When ScGaBi2O6 in R3, No. 146 (-0.8% uniaxial strain along [11-20]) is calculated with CHGNet 0.3.0 (machine-learned potential), the ΔE vs. the undeformed cell is 0.224 meV per atom and the uniaxial stress (tension positive) is -0.715 GPa. We ran MACE-MPA-0 (machine-learned potential) on NaTiSi2O6 in C2/c (-1.5% uniaxial strain along [100]) and found that its ΔE vs. the undeformed cell is 1.224 meV per atom and its uniaxial stress (tension positive) is -2.265 GPa.